DFT results

[GW (G0W0 from PBE)] fluorite-type magnesium fluoride: calculated Eg = 10.22 eV; vs lab value: MgF2 (P42/mnm): band gap = 12.0 eV
[SevenNet-l3i5 (machine-learned potential)] Ga3Al2As4Sb (space group R3m), (0001) in-plane biaxial strain of +1.6%: volume = 25.4 Å³ per atom